{"formula": "ThSc3As4", "sg": "#221", "case": "V_Sc^0, 32-atom cell, chemical potentials of the pure elements", "xc": "DFT (LDA)", "remark": "doubtful: it includes the strain energy of another functional's geometry", "defect formation energy [eV]": 4.16}
{"formula": "Ir2PtNiSi4", "sg": "Pm", "case": "neutral Ir-on-Pt antisite, 32-atom cell, from the pure elements", "xc": "DFT (PBEsol)", "remark": "doubtful: it includes the strain energy of another functional's geometry", "defect formation energy [eV]": 0.10}
{"formula": "TaSi3C4", "sg": "#156", "case": "V_Si^0 (site 2 of 3), 32-atom cell, chemical potentials of the pure elements", "xc": "PET-OMAD-S (machine-learned potential)", "defect formation energy [eV]": 5.92}
{"formula": "half-Heusler TiPtGe", "case": "Ti_i^0, 48-atom cell, chemical potentials of the pure elements", "xc": "DFT (LDA)", "remark": "doubtful: it includes the strain energy of another functional's geometry", "defect formation energy [eV]": 0.94}
{"formula": "SnGeSiN4", "sg": "#6", "case": "Si_Ge^0 (site 2 of 2), 28-atom cell, chemical potentials of the pure elements", "xc": "DFT (PBE)", "defect formation energy [eV]": -2.33}
{"formula": "Mg2ZnSTe2", "sg": "#156", "case": "O_i^0, 24-atom cell, chemical potentials of the pure elements", "xc": "DFT (r2SCAN)", "remark": "doubtful: a reported test of magnetic order or of stability may not show what is said of it", "defect formation energy [eV]": -2.26}
{"formula": "WMo3S6Se2", "sg": "P3m1", "case": "neutral Se vacancy (next to 3 W), 36-atom cell, from the pure elements", "xc": "PET-OMat-S+D3(BJ) (machine-learned potential)", "defect formation energy [eV]": 2.97}
{"formula": "Pd2Ni3", "sg": "I4/mmm", "case": "neutral Pd-on-Ni antisite (next to 4 Ni and 8 Pd), 25-atom cell, Pd-rich", "xc": "PET-OMat-S (machine-learned potential)", "defect formation energy [eV]": 0.08}
{"formula": "Ti5Nb", "sg": "#191", "case": "Nb_Ti^0 (11-fold site), 36-atom supercell, Ti-rich conditions", "xc": "PET-MAD-S 1.6 (machine-learned potential)", "defect formation energy [eV]": 0.15}
{"formula": "WMoTe4", "sg": "#164", "case": "W_Te^0 (site 2 of 4), 36-atom cell, chemical potentials of the pure elements", "xc": "vdW-DF-cx", "remark": "doubtful: it includes the strain energy of another functional's geometry", "defect formation energy [eV]": 4.24}
{"formula": "ferroelectric LiNbO3", "sg": "#161", "case": "Li_Nb^0, 40-atom cell, chemical potentials of the pure elements", "xc": "MACE-MPA-0 (machine-learned potential)", "defect formation energy [eV]": 10.83}
{"formula": "Ba2CaWO6", "sg": "#87", "case": "Ba_Ca^0, 40-atom cell, chemical potentials of the pure elements", "xc": "DFT (PBE)", "remark": "doubtful: it includes the strain energy of another functional's geometry", "defect formation energy [eV]": 3.23}